DFT results

When a Cu_Zn-Na_Zn pair in wurtzite ZnO (charge -1, spin 1/2, about Cs symmetry, nucleus: Cu with 4 O at 1.86 to 2.00 Å, part of the defect and with the most spin) is calculated with r²SCAN on HSE06 geometries (remark: transition-metal guests' couplings missed their lab check; the orbital term is left out, and may be large), the axial ⁶³Cu hyperfine coupling b (A∥ = a + 2b) is 220 MHz.
We ran DD-PBE0 on HSE06 geometries on Cu on Si's site in 3C-SiC (F-43m) (3C polytype, charge -1, spin 1, about C3v symmetry, nucleus: Cu with 4 C at 1.99 to 2.02 Å, part of the defect and with the most spin) (remark: transition-metal guests' couplings missed their lab check; the orbital term is left out, and may be large) and found that its axial ⁶³Cu hyperfine coupling b (A∥ = a + 2b) is -48.8 MHz.